DFT results

1. initially bare MgO(100), then modified (O replaced by 2 F: 11.4 per nm²), recoil ejection of Mg from the surface, kick along the outward normal to the Mg atom, which has 5 Mg-F bonds to the surface and lies 0.45 Å below the highest atom, 1.41 nm² cell at 0 K: r2SCAN mean Mg–F anchoring bond length, pre-kick 1.94 Å, Bader effective charge of the struck magnesium atom before momentum transfer 1.71 e, pre-recoil average Bader net charge of the fluorine atoms bonded to it -0.87 e